Calculations on the reaction Mo(NH2)Cl4* → Mo(NH)Cl4* + H* on Mo/N-terminated β-Mo2N(001) with r2SCAN+rVV10//rev-vdW-DF2 (remark: the same calculation in rev-vdW-DF2 missed its lab check; may include the slab's own magnetism) yield an activation barrier from the adsorbed reactant of 1.63 eV.
Calculations on the reaction Al(CH3)(Cp)* → Al(Cp)* + CH3* on Al/Ir-terminated IrAl(110) with RPBE//rev-vdW-DF2 yield an activation barrier from the adsorbed reactant of 1.64 eV.
Calculations on the reaction SiClI3* → SiI3* + Cl* on Si-terminated ZrSi2(021) (axes c < a < b) with optB88-vdW//rev-vdW-DF2 (remark: the same calculation in rev-vdW-DF2 missed its lab check; the path may rise further; only an estimate, as no saddle converged; the top lies below the separated reactants or products) yield an activation barrier from the adsorbed reactant of -0.07 eV and an energy of the transition state relative to the gas-phase reactant of -1.01 eV.
With r2SCAN+rVV10//rev-vdW-DF2, we obtain for the reaction IrO* → Ir* + O* on Ir(111) precovered with 7.8 O per nm² (surface cell area 1.03 nm²) (remark: the same calculation in rev-vdW-DF2 missed its lab check on clean surfaces' barriers) an activation barrier from the adsorbed reactant of 2.47 eV and an energy of the transition state less that on the clean surface, both relative to the gas of 1.90 eV.